Computed values

compound; symmetry; case; theory; remark; result
In₅AlP₄As₂; No. 156; -2% biaxial strain in the (0001) plane; GFN1-xTB (tight binding); -; volume 25.2 Å³/atom
ZnPbO₂; No. 99; -; DFT-LDA; -; volume 15.6 Å³/atom
Sc₃BSn; No. 221; +1% uniaxial strain along [111]; GGA-PBE; -; lowest optical phonon at the zone centre (negative if imaginary) 118.7 cm⁻¹
Nb₄AsP₃; No. 8; -; GGA-PBE; doubtful; density of states within about 0.2 eV of the Fermi level 0.161 states/eV per atom
Mg₃CdZn₂O₆; No. 156; +1% biaxial strain in the (0001) plane; GGA-PBE; -; "lattice constant a 3.377 Å; lattice constant c 15.95 Å; density 4.345 g/cm³; mean distance to the nearest neighbour 2.014 Å; shortest distance from Cd to its first shell of neighbours 2.167 Å; longest distance from Cd to its first shell of neighbours 2.270 Å"
Sc₂AlIn₃N₆; No. 1; -1.5% biaxial strain in the (010) plane; GGA-PBE; -; "longest distance from In to its first shell of neighbours 2.219 Å; strain normal to the (010) plane 1.492 %"
Cs₃Bi₂Br₉ perovskite; -; +4.5% uniaxial strain along [1-100]; PET-MAD-S 1.6 (machine-learned potential); -; "energy relative to the unstrained cell 3.145 meV/atom; uniaxial stress, positive in tension 0.564 GPa"
InGaSe₂; -; free-standing 2D crystal; r2SCAN meta-GGA; doubtful; ionization energy 6.28 eV